With hybrid DFT (HSE06), we obtain for Ga2Zn2Y (I4/mmm) (pressurized to 3 GPa) (remark: without LO-TO splitting) a highest zone-center phonon frequency of 273 cm-1.